SrZn2In in F-43m, no. 216 (at the lattice parameters of SrMg2In) was studied in PBEsol, where its lowest optical phonon at the zone centre (negative if imaginary) equals 30.09 cm⁻¹.